DFT results

Task: estimate the PBEsol+SOC result for ZnCu (Pmmn, orthorhombic).
Answer: density of states N(E) averaged over approximately EF ± 0.2 eV 0.265 states/eV per atom

Task: estimate the rVV10 result for Hf2TaSe6 (C2/m, monoclinic).
Answer: heat of formation -1.06 eV/atom

Q: What does HSE12 give for C4H20Cl6Ir2O6 (P-1, triclinic) (+3% uniaxial strain along [100], other dimensions held)?
A: The calculated Eg^dir is 4.306 eV.

Q: What does r2SCAN give for SnPtHf6 (P-3, trigonal) (+4.5% biaxial strain in the (0001) plane, other dimensions held)?
A: The density of states N(E) averaged over approximately EF ± 0.4 eV is 0.824 states/eV per atom, the strain-induced change in total energy is 68.84 meV per atom and the average in-plane stress (σxx + σyy)/2 (tensile > 0) is 10.78 GPa.

Task: estimate the BEEF-vdW result for CoAg2Cu (P4/mmm).
Answer: density of states N(E) averaged over approximately EF ± 0.2 eV 0.726 states/eV per atom, isotropic shear modulus μ (Hill approximation) 37.18 GPa, Hill-averaged Young's modulus 99.40 GPa, C11 171.5 GPa, C12 52.05 GPa and C13 86.15 GPa

Q: What does MACE-MPA-0 (machine-learned potential) give for Sn2HgNa6 (C2/m, monoclinic) (remark: doubtful: it relaxed to a cell whose proportions differ from the given one's by over 8%)?
A: The heat of formation is -0.20 eV/atom.

Task: estimate the r2SCAN result for InCoRh2 (I4/mmm, tetragonal) (remark: doubtful: the cell isn't fully relaxed).
Answer: compression modulus 187 GPa

Q: What does LDA give for CdAg2GeTe3S (P1, triclinic) (P1 order with 50% unlike pairs) (remark: doubtful: it includes the strain energy of another functional's geometry)?
A: The total energy minus that of the P1 configuration in which 67% of pairs are unlike is 6.074 meV per atom.

Task: estimate the PBEsol result for ordered BaCaZnAs0.5P0.5Bi (Cm, monoclinic) (at 4.5 GPa) (remark: doubtful: the gap is so narrow that the bands may be crossed or inverted).
Answer: calculated Eg^dir 0.256 eV

Task: estimate the AM05 result for NbVO4 (P2_1/m, monoclinic).
Answer: density of states N(E) averaged over approximately EF ± 0.4 eV 0.351 states/eV per atom, spin polarization near the Fermi level 64.20 % and largest local magnetic moment (spin contribution) 1.503 μB

Task: estimate the r2SCAN result for SrBaHf2O6 (P4/mmm).
Answer: volume per atom 14.1 A^3/atom

Q: What does PBEsol give for Co3Ti (I4/mmm, tetragonal)?
A: The compression modulus is 208 GPa.

Task: estimate the TM result for Hf5ZrGa2O2 (Amm2) (remark: doubtful: it includes the strain energy of another functional's geometry).
Answer: heat of formation -1.40 eV/atom

Task: estimate the r2SCAN result for Mo2IrCo5 (Amm2).
Answer: heat of formation 0.01 eV/atom

Q: What does HSE06@PBE give for chalcopyrite lithium indium telluride?
A: The calculated Eg^dir is 2.211 eV.
In experiments on it, the band gap is 1.46 eV (chalcopyrite).

Task: estimate the PBEsol+D3 result for C38H22 (P2_1/c, monoclinic) (remark: doubtful: the result may have an error that comes from the set-up or the analysis).
Answer: effective mass of electrons 3.56 mₑ

Task: estimate the r2SCAN result for LaLuAsBi (R3m, rhombohedral).
Answer: crystal density 8.401 g/cm³, average nearest-neighbor distance ⟨dNN⟩ 3.014 Å, a 4.358 Å, c 21.55 Å and mean distance d_avg of the 6 nearest atoms from the As site 3.008 Å

Q: What does LDA give for niobium diselenide (P6_3mc, hexagonal)?
A: The calculated energy band gap is 0.00 eV.
Experiment gives NbSe2 (2H, P63/mmc) a band gap of 0 eV (a metal, no gap).

Q: What does PBE0-1/3 give for C16H11IO (P1, triclinic)?
A: The calculated energy band gap is 4.18 eV.

Q: What does PBEsol+DMFT give for IrNb3 (Pm-3n, cubic) (-1% uniaxial strain along [111])?
A: The calculated energy band gap is 0.00 eV.
In the lab, unstrained IrNb3 (A15, Pm-3n) shows a band gap of 0 eV (a metal, no gap).

Q: What does HSE06 give for CsRb2AsO4 (I-42m) (remark: doubtful)?
A: The reciprocal of the direction-averaged inverse hole effective mass is 4.156 mₑ.

Task: estimate the r2SCAN result for ordered Mg0.25Cd0.25Zn0.5Te (Amm2, orthorhombic).
Answer: reciprocal of the direction-averaged inverse hole effective mass 0.281 mₑ

Q: What does PET-OMat-S (machine-learned potential) give for Ta2IrNi8 (C2/m)?
A: The isotropic shear modulus μ (Hill approximation) is 86.29 GPa, the Hill-averaged Young's modulus is 228.8 GPa, the ν_VRH is 0.325, the speed of sound (longitudinal, polycrystalline) is 5.159 km s⁻¹, the transverse wave speed cT in a polycrystalline solid is 2.625 km s⁻¹ and the Debye temperature ΘD from the average sound velocity is 379.0 K.

Task: estimate the SCAN result for HfPd (Pmma).
Answer: volume per atom 17.6 A^3/atom